## MoO2Br2 on Mo3Si(110) with Si termination and an O precoverage of 11.8 per nm², in-plane cell area 1.35 nm²
rev-vdW-DF2 results
remark: the surface itself rearranges; the layer rearranges into a higher form than its reference, and a lower one may exist; the layer has a lower arrangement that the search missed
shortest bond from adsorbate Mo to surface Si: 2.44 Å
shortest bond from adsorbate Mo to surface Mo: 2.75 Å
shortest bond from adsorbate Br to surface Mo: 2.95 Å
shortest bond from adsorbate O to surface Si: 1.67 Å
shortest bond from adsorbate O to surface Mo: 2.18 Å
longest Mo-Br bond length within the adsorbate: 2.56 Å

## adsorbed MoOBr4 on Si-terminated Mo5Si3(110)
rev-vdW-DF2 results
shortest bond from adsorbate Mo to surface Si: 2.56 Å
shortest bond from adsorbate Mo to surface Mo: 3.17 Å
shortest bond from adsorbate Br to surface Si: 2.45 Å
shortest bond from adsorbate Br to surface Mo: 2.60 Å
shortest bond from adsorbate O to surface Si: 1.65 Å
longest Mo-Br bond length within the adsorbate: 2.75 Å